DFT results

K9Te (P4/nmm) was studied in r²SCAN, where its total magnetic moment per atom equals 0.0 Bohr magnetons per atom. CaCu3Pt4O12 (Im-3) was studied in GGA-PBE, where its total magnetic moment per atom equals 0.1 Bohr magnetons per atom. Mn6Fe3Sb8 (C2) was studied in r²SCAN, where its total magnetic moment per atom equals 1.7 Bohr magnetons per atom. Ba2Hg7Te8 (P422) was studied in r²SCAN, where its total magnetic moment per atom equals 0.0 Bohr magnetons per atom.